SbPTeSe2 (Cm, No. 8) was studied in r2SCAN+D3(BJ), where its average nearest-neighbor distance around P (CN = 5) equals 2.791 Å.